Calculated properties

## ScTi2N3 (#71)
r2SCAN results
elongation of the Wulff polyhedron: 1
Wulff shape flatness: 1
weighted surface energy of the Wulff shape: 1.446 J/m²
energy of formation of a 5 nm nanocrystal: -1.872 eV atom⁻¹
ECS sphericity: 0.81

## Cu2HgGeTe2S2 (#5)
r2SCAN+rVV10 results
elongation of the Wulff polyhedron: 1
Wulff shape flatness: 1.084
proportion of the equilibrium particle surface occupied by the dominant facet type: 20 %
weighted surface energy of the Wulff shape: 0.49 J/m²
energy of formation of a 5 nm nanocrystal: -0.135 eV atom⁻¹
ECS sphericity: 0.95

## Bi2Sb2S3 (#166)
r2SCAN+D4 results
elongation of the Wulff polyhedron: 1
Wulff shape flatness: 3.18
proportion of the equilibrium particle surface occupied by the dominant facet type: 55 %
weighted surface energy of the Wulff shape: 0.30 J/m²
energy of formation of a 5 nm nanocrystal: -0.202 eV atom⁻¹
ECS sphericity: 0.73

## delta′-Ti2N
r2SCAN results
elongation of the Wulff polyhedron: 1.01
Wulff shape flatness: 1
proportion of the equilibrium particle surface occupied by the dominant facet type: 53.6 %
weighted surface energy of the Wulff shape: 2.18 J/m²
energy of formation of a 5 nm nanocrystal: -1.205 eV atom⁻¹
ECS sphericity: 0.87

## Hg (#191)
r2SCAN results
elongation of the Wulff polyhedron: 1
Wulff shape flatness: 1.04
weighted surface energy of the Wulff shape: 0.22 J/m²
energy of formation of a 5 nm nanocrystal: 0.042 eV atom⁻¹
ECS sphericity: 0.97
A({0001})/A_total from the Wulff construction: 3.5 %

## antifluorite Rb2Se (Fm-3m)
r2SCAN+rVV10 results
elongation of the Wulff polyhedron: 1
Wulff shape flatness: 1
weighted surface energy of the Wulff shape: 0.21 J/m²
energy of formation of a 5 nm nanocrystal: -1.182 eV atom⁻¹

## chalcopyrite AgAlS2
r2SCAN+rVV10 results
elongation of the Wulff polyhedron: 1.18
Wulff shape flatness: 1
proportion of the equilibrium particle surface occupied by the dominant facet type: 56 %
weighted surface energy of the Wulff shape: 0.71 J/m²
energy of formation of a 5 nm nanocrystal: -0.785 eV atom⁻¹
ECS sphericity: 0.92

## Hf2MoIn (#123)
r2SCAN+rVV10 results
elongation of the Wulff polyhedron: 1
Wulff shape flatness: 1.25
proportion of the equilibrium particle surface occupied by the dominant facet type: 29 %
weighted surface energy of the Wulff shape: 2.211 J/m²
energy of formation of a 5 nm nanocrystal: 0.064 eV atom⁻¹
ECS sphericity: 0.94

## Zr5CuIn3 (#189)
r2SCAN results
elongation of the Wulff polyhedron: 1.1
Wulff shape flatness: 1
proportion of the equilibrium particle surface occupied by the dominant facet type: 38 %
weighted surface energy of the Wulff shape: 1.59 J/m²
energy of formation of a 5 nm nanocrystal: -0.067 eV atom⁻¹
ECS sphericity: 0.96

## Cu6VWSe8 (#216)
r2SCAN+rVV10 results
elongation of the Wulff polyhedron: 1
Wulff shape flatness: 1
weighted surface energy of the Wulff shape: 0.52 J/m²
energy of formation of a 5 nm nanocrystal: -0.318 eV atom⁻¹
ECS sphericity: 0.929

## FeCo3Ge (#63)
r2SCAN results
elongation of the Wulff polyhedron: 1.002
Wulff shape flatness: 1
weighted surface energy of the Wulff shape: 2.06 J/m²
energy of formation of a 5 nm nanocrystal: 0.061 eV atom⁻¹
ECS sphericity: 0.93

## DyZrSb (I4/mmm)
r2SCAN results
elongation of the Wulff polyhedron: 1
Wulff shape flatness: 1.273
proportion of the equilibrium particle surface occupied by the dominant facet type: 51 %
weighted surface energy of the Wulff shape: 1.11 J/m²
energy of formation of a 5 nm nanocrystal: -0.704 eV atom⁻¹
ECS sphericity: 0.91

## IrBe (#221)
r2SCAN results
elongation of the Wulff polyhedron: 1
Wulff shape flatness: 1
weighted surface energy of the Wulff shape: 2.747 J/m²
energy of formation of a 5 nm nanocrystal: -0.353 eV atom⁻¹
ECS sphericity: 0.97

## V5Ge2B (#140)
r2SCAN results
elongation of the Wulff polyhedron: 1
Wulff shape flatness: 1.05
weighted surface energy of the Wulff shape: 2.25 J/m²
energy of formation of a 5 nm nanocrystal: -0.284 eV atom⁻¹
ECS sphericity: 0.96
A({001})/A_total from the Wulff construction: 9.5 %

## Fe3Co4Ge2 (#164)
r2SCAN results
elongation of the Wulff polyhedron: 1.001
Wulff shape flatness: 1
weighted surface energy of the Wulff shape: 2.02 J/m²
energy of formation of a 5 nm nanocrystal: 0.029 eV atom⁻¹
ECS sphericity: 0.93

## Mg2ZnAs2 (P3m1)
r2SCAN+rVV10 results
elongation of the Wulff polyhedron: 1.072